{"compound": "InGaZnO₄ (amorphous, low density, 4.75 g/cm³)", "system": "In atom (bonded to 6 O; 3.39 Å from the defect) at an O vacancy holding one H (charge -1; as H on metal; the missing O was bonded to 3 In; nearest metals In at 2.0 Å, In at 2.2 Å, In at 2.3 Å, Ga at 3.2 Å and Zn at 3.6 Å)", "method": "LAK on r2SCAN geometries", "remark": "such values missed their lab check, which had only other elements; a learned potential made the glass; it may ionize in a larger cell; metals trap two of the electrons, and in HSE06 such forms are almost never as stable as charge +1", "¹¹⁵In NQCC (C_Q) [MHz]": -245}